Simulation summary

We ran PBEsol on PbGe$_{5}$C$_{6}$ (P3m1, no. 156) (on the lattice of PbSi5C6) and found that its mean NN distance is 1.926 Å and its mean distance between the germanium site and the 4 closest atoms is 1.931 Å. We ran LDA on TiMoSSe3 (P3m1) and found that its cell volume per atom is 19.4 Å³/atom. When ordered GaSb$_{0.5}$As$_{1.5}$ (Imm2, no. 44) is calculated with PBE, the density is 5.165 g/cm3, the mean NN distance is 2.556 Å, the lattice constant a is 4.057 Å, the lattice parameter b is 14.49 Å, the c lattice constant is 5.316 Å and the mean distance between the antimony site and the 4 closest atoms is 2.781 Å. When MnVO$_{4}$ (Pmn2$_{1}$, no. 31) (+4.5% shear strain between [100] and [001]) is calculated with HSE06, the net magnetic moment μ is 0.67 μ_B/atom. When ordered Ge$_{2.5}$Si$_{0.5}$N$_{4}$ (I$\bar{4}$, no. 82) (+2.25% shear strain between [100] and [001]) is calculated with vdW-DF-cx, the calculated minimum direct band gap is 2.006 eV. When ordered Sn$_{0.25}$Ge$_{0.5}$Si$_{0.25}$O$_{2}$ (Imm2, no. 44) is calculated with PBE, the electron effective mass m* is 0.25 m₀. We ran PBEsol on ordered Sc$_{0.5}$In$_{0.5}$N (R$\bar{3}$m, no. 166) (+1.6% biaxial strain in the (0001) plane) and found that its (0001) out-of-plane strain is -0.900 %. When Na$_{2}$Cr$_{2}$O$_{3}$F$_{2}$ (C2/m, no. 12) is calculated with PBE+U, the cell volume per atom is 13.1 Å³/atom. When CoPd$_{3}$Ge$_{2}$Si$_{2}$ (Pm, no. 6) is calculated with r2SCAN, the lattice constant a is 5.619 Å, the lattice parameter b is 3.392 Å, the c lattice constant is 6.119 Å, the density is 8.252 g/cm3, the mean NN distance is 2.396 Å and the ∠(a, c) of the conventional cell is 90.52 degrees. When Ca$_{2}$AsCl (P3m1, no. 156) (-1.5% biaxial strain in the (0001) plane) is calculated with GW (G0W0@PBE), the calculated band gap is 2.45 eV. We ran PBE on niobium phosphide (P$\bar{6}$m2, no. 187) (on the lattice of MoP) and found that its average DOS within approximately ±0.2 eV of the Fermi level is 0.294 states/eV per atom and its ⟨v$_{F}$⟩ is 3.537 10⁵ m/s. When ordered W$_{0.75}$Mo$_{0.25}$Se$_{2}$ (Pmm2, no. 25) is calculated with PBE+D3(BJ), the cell volume per atom is 19.8 Å³/atom. When ScPb2SbO6 (P4/mmm) is calculated with PBE, the calculated band gap is 2.27 eV. When Ba$_{2}$CaZr$_{3}$O$_{9}$ (P$\bar{3}$m1, no. 164) is calculated with PBEsol, the enthalpy of formation is -3.31 eV per atom. When In$_{2}$GaN$_{2}$As (Imm2, no. 44) is calculated with PBEsol (remark: doubtful), the Voigt–Reuss–Hill shear modulus is 47.56 GPa, the isotropic Young's modulus in the Voigt–Reuss–Hill (VRH) scheme is 124.4 GPa, the ν$_{VRH}$ is 0.308, the H$_{V}$ (empirical estimate) is 7.182 GPa, the v$_{L}$ (polycrystal) is 5.171 km s⁻¹ and the transverse sound velocity v$_{t}$ of the polycrystalline aggregate is 2.724 km s⁻¹. We ran SevenNet-l3i5 (machine-learned potential) on silver indium sulfide (Pna2$_{1}$, no. 33) and found that its enthalpy of formation is -0.44 eV per atom.